1. ThCl2F2 (space group C2/m): r2SCAN+rVV10 bulk modulus K 51 GPa